Simulation summary

compound, system, method, remark, solution energy (taking up rock-salt MgO and giving off monoclinic HfO2) [eV per Mg], change on doping in the vacuum-level step (face near the dopants minus far face) [eV]
unsupported 6-cation-layer Hf0.5Zr0.5O2 (-111) slab cleaved from the monoclinic P21/c phase, "Hf and Zr in alternate planes, bare, 1 Mg on Hf sites and 1 O vacancy per 44 Å² cell, dopants in the outermost cation layer", r2SCAN+rVV10, not checked against measurements, 0.323, -0.25